DFT results

Within r²SCAN, Pt₅Ge (space group C2/m, No. 12) is found to have a cell volume per atom of 15 Å3/atom.

Within r²SCAN, CaScAu₂Si₂ (space group P-6m2, No. 187) is found to have a cell volume per atom of 19 Å3/atom.